First-principles data

According to r²SCAN + T-matrix and Boltzmann transport, a Pt-for-C substitution (PtC) in 3C-SiC [F-43m] (charge +1, 1 unpaired electron, no free-carrier scattering, 1e20 defects/cm³) (remark: this method missed its lab check on dopants that give free carriers; leaves out scattering by the defect's spin or reorientation) has a LTC at 300 K with the defect modelled solely by its mass difference ΔM of 165 W/(m·K).